Compound	Symmetry	Method	Calculated band gap [eV]	lab value
CsAgTe	Pmma	HSE06	2.19	-
Cs2Ca2HfTa2O10	P21/c	r2SCAN	3.30	-
EuAg12Cd11Ga12Te36	Cm	HSE06	0.75	-
Zr3Al3C5	P63/mmc	HSE06	0.00	band gap = 0 eV (metallic, no gap)